DFT results

HSE06 hybrid DFT predicts that a Si vacancy near the interface of nitrided SiO2 on 4H-SiC(11-20) (2.2 Å into the 4H-SiC from interface 1) (remark: one site in one model; a metastable level; the defect moves or rebonds away from this site; includes a wider rearrangement of the stack; a broken-symmetry spin state; this method missed its lab check) has a trap energy ET − EV for the 0/-1 transition, with EV of 4H-SiC of 2.48 eV.